Calculated properties

Task: estimate the DFT (r2SCAN) result for BaAg2GaF8 (space group No. 2).
Answer: m_e* 23.00 m₀

Task: estimate the DFT (r2SCAN) result for TiV2Si2 (space group No. 127).
Answer: B_0 185 GPa

Task: estimate the r2SCAN+rVV10 result for TeSe (space group No. 139).
Answer: DOS(E_F) 0.34 per eV per atom

Q: What does r2SCAN+rVV10 shifted to the HSE06 gap give for YBr4 (space group No. 12)?
A: The long-wavelength index of refraction is 1.75, the high-frequency relative permittivity is 3.07, the RI at 589 nm is 1.79, the birefringence Δn at long wavelengths is 0.145, the birefringence at 589 nm is 0.168 and the V_d is 25.